DFT results

According to rev-vdW-DF2//r2SCAN+rVV10, CF2 on trimethylsilylated α-cristobalite SiO2(101) (2.4 OSiMe3 and 2.4 OH per nm²) (coverage 0.61 per nm², reacted: CHF2 (with H from the surface, on C)) (remark: not checked against measurements; one of several forms of this termination; other products may be lower) has an energy change on reactive adsorption of the gas-phase molecule (negative if exothermic) of -2.69 eV. According to RPBE-D3//r2SCAN+rVV10, AlMe2(OiPr) adsorbed on bare Si(100), with buckled dimers (p(2×2)) (coverage 0.85 per nm², reacted: split into AlC4H10O (on Si) and CH3 (on Si), 1 Al-C bond opened) (remark: the same calculation in r2SCAN+rVV10 missed its lab check; counts from the monomer, though the vapour can be largely dimers; other products may be lower) has an energy change on reactive adsorption of the gas-phase molecule (negative if exothermic) of -2.93 eV. At the r2SCAN+rVV10 level, Si2H6 on clean W(110) (coverage 0.88 per nm², reacted: split into 2 × SiH3 (on W), 1 Si-Si bond opened) (remark: this method missed its lab check; other products may be lower) shows an energy change on reactive adsorption of the gas-phase molecule (negative if exothermic) of -5.68 eV. At the rev-vdW-DF2//r2SCAN+rVV10 level, clean alpha-phase Al2O3(0001) substrate after HBr adsorption (coverage 0.73 per nm², reacted: split into Br (on Al) and H (on O), 1 Br-H bond opened) (remark: not checked against measurements) shows an energy change on reactive adsorption of the gas-phase molecule (negative if exothermic) of -2.07 eV. According to rev-vdW-DF2//r2SCAN+rVV10, HCl on a fluorinated monoclinic ZrO2(001) slab with 7.5 F in bridging sites per nm² (coverage 0.93 per nm², reacted: split into Cl (on Zr) and H (on O), 1 Cl-H bond opened) (remark: not checked against measurements) has an energy change on reactive adsorption of the gas-phase molecule (negative if exothermic) of -1.08 eV. At the rev-vdW-DF2 level, O2 adsorbed on the clean RuAl(110) surface (coverage 1.00 per nm², reacted: split into 2 × O (on Al and Ru), 1 O-O bond opened) (remark: the same calculation in r2SCAN+rVV10 missed its lab check; other products may be lower) shows an energy change on reactive adsorption of the gas-phase molecule (negative if exothermic) of -6.30 eV. According to vdW-DF2, distorted cubic TaN(100), bare, with adsorbed CH3F (coverage 0.65 per nm², reacted: split into CH3 (on Ta) and F (on Ta), 1 C-F bond opened) (remark: the same calculation in r2SCAN+rVV10 missed its lab check; the thin slab distorts; the surface is metastable, as it has a lower form; other products may be lower) has an energy change on reactive adsorption of the gas-phase molecule (negative if exothermic) of -3.49 eV. According to RPBE-D3//r2SCAN+rVV10, H2O adsorbed on aminated monoclinic HfO2(001), with 3.8 bridging NH2 and 3.8 bridging OH per nm² (coverage 0.95 per nm², reacted: split into OH (on Hf) and H (on N), 1 O-H bond opened) (remark: not checked against measurements; the surface is metastable, as it has a lower form; other products may be lower) has an energy change on reactive adsorption of the gas-phase molecule (negative if exothermic) of -1.28 eV. According to RPBE-D3//r2SCAN+rVV10, MoO2Cl2 on hydroxylated bixbyite Y2O3(111) with 3.1 bridging OH per nm² (coverage 0.52 per nm², reacted: split into MoO2Cl (on O and Y) and Cl (on Y), 1 Mo-Cl bond opened) (remark: not checked against measurements; other products may be lower) has an energy change on reactive adsorption of the gas-phase molecule (negative if exothermic) of -2.52 eV. At the vdW-DF2 level, PH3 on clean Ta(110) (coverage 0.81 per nm², reacted: split into P (on Ta) and 3 × H (on Ta), 3 P-H bonds opened) (remark: the same calculation in r2SCAN+rVV10 missed its lab check) shows an energy change on reactive adsorption of the gas-phase molecule (negative if exothermic) of -3.98 eV. At the r2SCAN+rVV10 level, SiCl2 on clean Ru(0001) (coverage 0.99 per nm², reacted: split into SiCl (on Ru) and Cl (on Ru), 1 Si-Cl bond opened) (remark: this method missed its lab check; other products may be lower) shows an energy change on reactive adsorption of the gas-phase molecule (negative if exothermic) of -4.71 eV. At the ωB97M-V//r2SCAN+rVV10 level, SiMe3Cl adsorbed on hydroxylated wurtzite ZnO(10-10), with 3.0 terminal OH, 3.0 bridging OH and 3.0 H2O per nm² (coverage 0.75 per nm², reacted: split into SiC3H10O (with OH from the surface, unbound) and Cl (on Zn), 1 Si-Cl bond opened) (remark: not checked against measurements; other products may be lower) shows an energy change on reactive adsorption of the gas-phase molecule (negative if exothermic) of -1.40 eV. According to vdW-DF2, Si(nPr)Cl3 adsorbed on bare RuO2(110) (coverage 0.85 per nm², reacted: split into SiC3H7Cl2 (on O and Ru) and Cl (on Ru), 1 Si-Cl bond opened) (remark: the same calculation in r2SCAN+rVV10 missed its lab check; other products may be lower) has an energy change on reactive adsorption of the gas-phase molecule (negative if exothermic) of -2.70 eV. At the RPBE-D3//r2SCAN+rVV10 level, AlMe2(OiPr) adsorbed on bare bixbyite In2O3(111) (coverage 0.56 per nm², reacted: split into AlC4H10O (on In and O) and CH3 (on O), 1 Al-C bond opened) (remark: not checked against measurements; electrons probably enter the slab's conduction band, so it's sensitive to the cell and method; counts from the monomer, though the vapour can be largely dimers; other products may be lower) shows an energy change on reactive adsorption of the gas-phase molecule (negative if exothermic) of -2.98 eV. At the RPBE-D3//r2SCAN+rVV10 level, SiF4 adsorbed on amorphous Si3N4 with 4.3 NH2 and 4.3 NH per nm² (coverage 0.86 per nm², reacted: split into SiF3 (on N) and F (on Si), 1 Si-F bond opened) (remark: not checked against measurements; one small patch, and a learned potential made the glass; the surface is metastable, as it has a lower form; other products may be lower) shows an energy change on reactive adsorption of the gas-phase molecule (negative if exothermic) of -1.07 eV. At the r2SCAN+rVV10 level, GeCl4 on Ir(111) with one fcc-hollow O per four surface Ir atoms in a (2×2) arrangement (coverage 0.98 per nm², reacted: split into GeCl (on Ir) and 3 × Cl (on Ir), 3 Ge-Cl bonds opened) (remark: not checked against measurements; other products may be lower) shows an energy change on reactive adsorption of the gas-phase molecule (negative if exothermic) of -2.56 eV.